Simulation summary

1. ZnInGaO$_{4}$ (zinc indium gallium oxide) (R3m), W replacing In, ordered structure, charge state +2, 1 unpaired electron: DFT-HSE06 (remark: its small supercell probably lowers the symmetry) shortest W–O interatomic distance 1.92 Å, k$_{stretch}$(W–O) for the nearest O 10.3 eV/Å², d(W–O) for the 2nd closest O atom 1.94 Å, W–O stretching force constant for the 2nd nearest O atom 7.9 eV/Å², 3rd to 4th shortest W–O interatomic distance 2.02 Å, W–O bond-stretching force constant k (3rd–4th closest O atoms) 6.5 eV/Å²